Simulation summary

r2SCAN gives tetragonal Ge2 Lu1 Ni2 [I4/mmm] (remark: not checked against measurements) an open-sheet share of the Fermi surface area of 75 %, a closed hole pocket share of the Fermi surface area of 22 % and a relative Fermi surface area of closed electron-like pockets of 4 %.
B2GP-PLYP-D3(BJ)//ωB97X-D3(BJ) gives the gas-phase dissociative ionization e⁻ + CH2=C=CH2 → CH2C≡CH⁺ + H + 2 e⁻ (parent molecule: allene) (remark: this method's mean absolute error is over its lab check's limit) a 0 K thermochemical threshold energy of 12.35 eV.